Formula & Space group & Case & Theory & Remark & Electronic density of states near the Fermi level (within about 0.2 eV) [states/eV per atom] \\
\hline
rhombohedral NbTaCN & R3m & (11-20)-oriented surface, 6.3 Å film & PBEsol & - & 0.553 \\
monoclinic ordered W0.4Mo0.6 & C2/m & (100)-oriented surface, 19.2 Å film & PBEsol & - & 0.681 \\
MnP-type platinum silicide & - & - & optB88-vdW & - & 0.236 \\
tetragonal Pb4AuRh & I422 & - & PBE & - & 0.537 \\
θ-TaN & P-6m2 & (11-20) surface, 4.4 Å film & r2SCAN+SOC & - & 0.942 \\
beta-Sn & I41/amd & (100) surface, 8.9 Å film & LDA & doubtful: the k-mesh, or the interpolation on it, may be too coarse & 0.618 \\
β′-ZnCu & - & (110)-oriented surface, 8.4 Å film & PBE & doubtful & 0.348 \\
ZrMoN2 & P-6m2 & (11-20) surface, 6.0 Å film & PBE & - & 0.892 \\